Calculated properties

Nb2PbSrO6 (#123), -2% uniaxial strain along [001] by PET-MAD-S 1.6 (machine-learned potential) → volume 13 Å³/atom